Within r2SCAN shifted to the HSE06 gap, TlSr₂NbO₆ in P2₁/c is found to have an onset of direct absorption at 1 per μm of 4.00 eV, a calculated onset above band gap of 0.48 eV, an onset of direct absorption at 10 per μm of 4.37 eV, a direct absorption at 589 nm of 0.00 per μm and an efficiency of an ideal solar cell 0.5 μm thick by direct absorption of 0.0 %.